Computed values

Task: estimate the HSE06 ΔSCF on r2SCAN geometries result for a Ga atom (neighbours O at 1.96, 1.97, 2.00 and 2.01 Å; H at 1.58 Å; nearest metal Zn at 2.93 Å; 1.58 Å from the defect) at interstitial H (charge -1; as H on metal; nearest metals Ga at 1.6 Å, In at 2.7 Å, Ga at 2.7 Å, Ga at 2.9 Å and Zn at 2.9 Å) in a-InGaZnO<sub>4</sub> (low density, 5.24 g/cc) (remark: not checked against measurements; a learned potential made the glass; usually not the lowest form at this charge; without the cell's charged background, about 0.2 eV higher per unit of positive charge).
Answer: Ga 2p core-level shift (CLS) from the mean Ga binding energy in the pristine film -0.11 eV

Q: What does HSE06 ΔSCF on r2SCAN geometries give for a Ga atom (neighbours O at 1.87, 1.88 and 1.92 Å; H at 1.59 Å; nearest metal Zn at 2.85 Å; 1.59 Å from the defect) at an O vacancy holding two H (charge +2; as one H on metal and a hydroxyl; the missing O was bonded to 1 Ga and 3 Zn; nearest metals Ga at 1.7 Å, Zn at 2.1 Å, Zn at 2.2 Å, Zn at 2.7 Å and Ga at 3.0 Å) in amorphous In-Ga-Zn oxide (In:Ga:Zn = 1:3:2) (remark: not checked against measurements; a learned potential made the glass; includes a lasting rearrangement of the glass; without the cell's charged background, about 0.2 eV higher per unit of positive charge)?
A: The Ga 2p core-level shift (CLS) from the mean Ga binding energy in the pristine film is 0.50 eV.

Q: What does r2SCAN ΔSCF give for a Ga atom (neighbours O at 1.85, 1.86, 1.87 and 1.90 Å; nearest metal Zn at 3.07 Å) in non-crystalline In–Ga–Zn oxide with [In]:[Ga]:[Zn] = 1:1:4 (defect-free, quenched sample 2) (remark: not checked against measurements; a learned potential made the glass)?
A: The Ga 2p core-level shift (CLS) from the mean Ga binding energy in the pristine film is -0.09 eV.

Q: What does HSE06 ΔSCF on r2SCAN geometries give for Si replacing Ga paired with an interstitial H atom in β-Ga<sub>2</sub>O<sub>3</sub> (space group C2/m) (charge 0, on the Ga site with 4 O at 1.84 to 1.87 Å, atom: Ga with 1 H at 1.74 Å and 4 O at 1.86 to 1.93 Å, 1.7 Å from the defect) (remark: such values missed their lab check, which had only other elements)?
A: The Ga 2p XPS chemical shift vs. the equivalent site in the defect-free crystal is -0.24 eV and the Ga 2p binding energy minus its site-averaged value in the defect-free lattice is -0.19 eV.

Q: What does HSE06 ΔSCF on r2SCAN geometries give for a Ga atom (with a share of the trapped electrons; neighbours O at 1.86, 1.88, 1.98 and 2.05 Å; nearest metal In at 2.70 Å; 3.07 Å from the defect) at an O vacancy holding one H (charge -1; as H on metal; the missing O was bonded to 4 In; nearest metals In at 2.1 Å, In at 2.3 Å, In at 2.3 Å, In at 2.6 Å and Ga at 3.1 Å) in a-InGaO (In:Ga = 1:1) (remark: not checked against measurements; a learned potential made the glass; it may ionize in a larger cell; metals trap two of the electrons, and in HSE06 such forms are almost never as stable as charge +1; without the cell's charged background, about 0.2 eV higher per unit of positive charge)?
A: The Ga 2p core-level shift (CLS) from the mean Ga binding energy in the pristine film is -0.49 eV.

Task: estimate the LAK ΔSCF on r2SCAN geometries result for a Ga atom (neighbours O at 1.79, 1.88 and 2.00 Å; H at 1.53 Å; nearest metal Ga at 3.01 Å; 1.53 Å from the defect) at an O vacancy holding one H (charge +1; as H on metal; the missing O was bonded to 3 Ga; nearest metals Ga at 2.0 Å, Ga at 2.2 Å, Ga at 2.7 Å, Ga at 3.0 Å and Ga at 3.3 Å) in amorphous In-Ga oxide (In:Ga = 1:5) (remark: not checked against measurements; a learned potential made the glass; includes a lasting rearrangement of the glass; without the cell's charged background, about 0.2 eV higher per unit of positive charge).
Answer: Ga 2p core-level shift (CLS) from the mean Ga binding energy in the pristine film -0.34 eV

Task: estimate the r2SCAN ΔSCF result for a Ga atom (neighbours O at 1.87, 1.89, 1.91, 1.93 and 2.00 Å; nearest metal Ga at 2.84 Å; 2.24 Å from the defect) at an O vacancy (charge +2; the missing O was bonded to 1 In and 2 Ga; nearest metals In at 2.2 Å, Ga at 2.2 Å, Ga at 2.3 Å, In at 3.4 Å and Zn at 3.4 Å) in amorphous In-Ga-Zn oxide (In:Ga:Zn = 2:3:1) (remark: not checked against measurements; a learned potential made the glass; without the cell's charged background, about 0.2 eV higher per unit of positive charge).
Answer: Ga 2p core-level shift (CLS) from the mean Ga binding energy in the pristine film 0.49 eV

Q: What does LAK ΔSCF on r2SCAN geometries give for a Ga atom (neighbours O at 1.88, 1.91, 1.97, 2.00 and 2.15 Å; nearest metal Zn at 2.89 Å) in amorphous In-Ga-Zn oxide (In:Ga:Zn = 1:1:2) (defect-free, quenched sample 3) (remark: not checked against measurements; a learned potential made the glass)?
A: The Ga 2p core-level shift (CLS) from the mean Ga binding energy in the pristine film is 0.46 eV.

Task: estimate the r2SCAN ΔSCF result for a Ga atom (neighbours O at 1.89, 1.95, 1.96 and 2.00 Å; H at 1.69 Å; nearest metal In at 2.96 Å; 1.69 Å from the defect) at an O vacancy holding two H (charge 0; as two H on metals; the missing O was bonded to 2 In, 1 Ga and 1 Zn; nearest metals Zn at 1.9 Å, In at 2.2 Å, Ga at 2.3 Å, In at 2.6 Å and Zn at 3.1 Å) in amorphous In-Ga-Zn oxide (In:Ga:Zn = 2:1:2) (remark: not checked against measurements; a learned potential made the glass; includes a lasting rearrangement of the glass).
Answer: Ga 2p core-level shift (CLS) from the mean Ga binding energy in the pristine film 0.16 eV

Task: estimate the r2SCAN ΔSCF result for a Ga atom (with a share of the trapped electrons; neighbours O at 1.86, 1.91, 2.05 and 2.08 Å; nearest metal Zn at 2.35 Å; 1.82 Å from the defect) at an O vacancy (charge 0; the missing O was bonded to 1 Ga and 2 Zn; nearest metals Zn at 1.3 Å, Ga at 1.8 Å, Zn at 2.8 Å, Ga at 3.0 Å and Zn at 3.1 Å) in a-GaZnO (Ga:Zn = 2:1) (remark: not checked against measurements; a learned potential made the glass; includes a lasting rearrangement of the glass).
Answer: Ga 2p core-level shift (CLS) from the mean Ga binding energy in the pristine film -1.35 eV

Q: What does r2SCAN ΔSCF give for Si replacing As in ZB GaAs (charge -1, atom: Ga with 1 Si at 2.37 Å and 3 As at 2.47 Å, 2.4 Å from the defect) (remark: such values missed their lab check, which had only other elements; one k-point can split like atoms by about 0.3 eV)?
A: The ΔBE(Ga 2p) vs. defect-free bulk is -0.60 eV, the Ga 2p initial-state CLS vs. defect-free bulk is -0.56 eV and the core-hole screening component of the gallium 2p XPS chemical shift vs. the defect-free crystal is -0.04 eV.

Q: What does HSE06 ΔSCF on r2SCAN geometries give for an interstitial H atom paired with an interstitial H atom in hexagonal GaN (charge 0, atom: Ga with 4 N at 1.93 to 1.99 Å, 1.9 Å from the defect) (remark: such values missed their lab check, which had only other elements)?
A: The ΔBE(Ga 2p) vs. defect-free bulk is 0.08 eV.

Task: estimate the LAK ΔSCF on r2SCAN geometries result for a Ga atom (neighbours O at 1.83, 1.83 and 1.87 Å; H at 1.61 Å; nearest metal Zn at 2.89 Å; 1.61 Å from the defect) at interstitial H (charge -1; as H on metal; nearest metals Ga at 1.6 Å, Zn at 2.0 Å, Zn at 2.8 Å, Zn at 2.9 Å and Zn at 3.1 Å) in a-GaZnO (Ga:Zn = 1:5) (remark: not checked against measurements; a learned potential made the glass; usually not the lowest form at this charge; includes a lasting rearrangement of the glass; without the cell's charged background, about 0.2 eV higher per unit of positive charge).
Answer: Ga 2p core-level shift (CLS) from the mean Ga binding energy in the pristine film -0.28 eV

Task: estimate the HSE06 ΔSCF on r2SCAN geometries result for a Ga atom (with a share of the trapped electrons; neighbours O at 1.89, 1.90 and 1.96 Å; nearest metal In at 2.87 Å; 1.43 Å from the defect) at an O vacancy (charge 0; the missing O was bonded to 1 In, 1 Ga and 1 Zn; nearest metals Ga at 1.4 Å, In at 1.8 Å, Zn at 2.0 Å, In at 3.6 Å and In at 3.8 Å) in non-crystalline In–Ga–Zn oxide with [In]:[Ga]:[Zn] = 2:1:1 (remark: not checked against measurements; a learned potential made the glass).
Answer: Ga 2p core-level shift (CLS) from the mean Ga binding energy in the pristine film -0.55 eV

Task: estimate the LAK ΔSCF on r2SCAN geometries result for the nearest metal to an H on metal at an O vacancy holding two H (charge 0) in a-InGaO (In:Ga = 3:1) (remark: not checked against measurements; a learned potential made the glass).
Answer: avg. ΔBE(Ga 2p) (6 Ga sites, vs. mean Ga BE of the defect-free film) -0.16 eV, Ga 2p BE shift vs. the defect-free film's Ga mean (lowest of 6 Ga sites) -0.73 eV, maximum ΔE<sub>B</sub>(Ga 2p) over 6 Ga-occupied sites, referenced to the mean for Ga in the defect-free film 0.15 eV and 1σ of the Ga 2p CLS (N = 6 sites with Ga as that atom) 0.32 eV